Computed values

monoclinic CdCu2GeSeTe3 in Cm, #8 by PBEsol -> cell volume per atom 26.5 Å³/atom
Mg4AgCu in I422 by PBEsol -> cell volume per atom 18.9 Å³/atom
tetragonal Ag2NaCl3 in I4/mmm, #139 by PET-OMat-S+D3(BJ) (machine-learned potential) -> cell volume per atom 21.1 Å³/atom
MgSnGe2O6 in C2/c by PBEsol -> cell volume per atom 14.2 Å³/atom